Q: What does SevenNet-l3i5 (machine-learned potential) give for BaCuGa (No. 187) (remark: doubtful: it relaxed to a cell whose proportions differ from the given one's by over 8%)?
A: The formation energy from the elements is -0.24 eV atom⁻¹.

Task: estimate the DFT-PBEsol result for RbAuC₂ (No. 131).
Answer: formation energy from the elements 0.29 eV atom⁻¹

Q: What does DFT-PBEsol give for Mg2CdZn2Se5 (R3m)?
A: The formation energy from the elements is -0.85 eV atom⁻¹.

Q: What does DFT (r2SCAN) give for MgTiAuPt (No. 216)?
A: The formation energy from the elements is -0.70 eV atom⁻¹.

Q: What does hybrid DFT (HSE06) give for Hg4SSeTe2 (Amm2)?
A: The formation energy from the elements is -0.25 eV atom⁻¹.

Q: What does TM give for AuNi2Zn (I-4m2)?
A: The formation energy from the elements is -0.09 eV atom⁻¹.

Q: What does DFT-PBEsol give for KTaN₂ (No. 122)?
A: The formation energy from the elements is -1.02 eV atom⁻¹.

Task: estimate the rev-vdW-DF2 result for Ag₂SrSnCl₆ (No. 146).
Answer: formation energy from the elements -1.34 eV atom⁻¹

Q: What does DFT (LDA) give for MgTi₂Pt₃ (No. 123) (remark: doubtful: it includes the strain energy of another functional's geometry)?
A: The formation energy from the elements is -0.92 eV atom⁻¹.

Task: estimate the DFT (r2SCAN) result for TaTiGe (No. 69).
Answer: formation energy from the elements -0.51 eV atom⁻¹

Q: What does hybrid DFT (HSE06) give for Ti₄InAlC₂ (No. 187) (remark: doubtful: it includes the strain energy of another functional's geometry)?
A: The formation energy from the elements is -0.83 eV atom⁻¹.

Task: estimate the DFT (r2SCAN) result for SrSnSb₂O₈ (No. 12).
Answer: formation energy from the elements -1.76 eV atom⁻¹